[PBEsol + harmonic transition-state theory on rescaled r2SCAN geometries and vibrations] WC (space group P-6m2), F migration by the interstitial mechanism, on the way F takes a site of C and pushes that atom out, in the fastest direction, along [001] (remark: not checked against measurements; a lower path may have been missed; most of the impurity would be trapped at vacancies, so a measured diffusivity would be lower): log10 of the diffusion coefficient in m²/s at 100 °C = -50.4, log10 of the diffusion coefficient in m²/s at 400 °C = -30.3, log10 of the diffusion coefficient in m²/s at 800 °C = -21.0, diffusion E_a (local Arrhenius slope, 400 °C) = 3.33 eV, log10 of the diffusion pre-exponential factor D_0 (m²/s) at 400 °C = -5.4
[PBEsol + harmonic transition-state theory on rescaled r2SCAN geometries and vibrations] Al3Ni2 (space group P-3m1, trigonal), N_i migration, along the fastest diffusion direction, in the (001) plane (remark: not checked against measurements; the lowest interstitial has a host atom off its site, which may take a high barrier to reach; in the undisturbed crystal it would dissolve less, bind to vacancies more strongly and perhaps move faster; the barrier within one plane is at rougher settings; one hop wasn't confirmed by a DFT saddle, so a barrier may be higher; reaching this path from the most stable site may cost more): log10 of the diffusion coefficient in m²/s at 100 °C = -16.1, log10 of the diffusion coefficient in m²/s at 400 °C = -12.4, log10 of the diffusion coefficient in m²/s at 800 °C = -10.7, diffusion E_a (local Arrhenius slope, 400 °C) = 0.61 eV, log10 of the diffusion pre-exponential factor D_0 (m²/s) at 400 °C = -7.9
[RPBE + harmonic transition-state theory on rescaled r2SCAN geometries and vibrations] AlTa2C (space group P6_3/mmc, hexagonal), N_i migration, slowest direction, parallel to [001] (remark: not checked against measurements; one saddle of the network is mostly a move of host atoms, with an assumed prefactor): log10 of the diffusion coefficient in m²/s at 100 °C = -86.2, log10 of the diffusion coefficient in m²/s at 400 °C = -50.0, log10 of the diffusion coefficient in m²/s at 800 °C = -33.3, diffusion E_a (local Arrhenius slope, 400 °C) = 6.00 eV, log10 of the diffusion pre-exponential factor D_0 (m²/s) at 400 °C = -5.1
[PBEsol + harmonic transition-state theory on rescaled r2SCAN geometries and vibrations] RuTi (space group Pm-3m), C migration by the interstitial mechanism (remark: not checked against measurements): log10 of the diffusion coefficient in m²/s at 100 °C = -30.4, log10 of the diffusion coefficient in m²/s at 400 °C = -19.7, log10 of the diffusion coefficient in m²/s at 800 °C = -14.7, diffusion E_a (local Arrhenius slope, 400 °C) = 1.78 eV, log10 of the diffusion pre-exponential factor D_0 (m²/s) at 400 °C = -6.4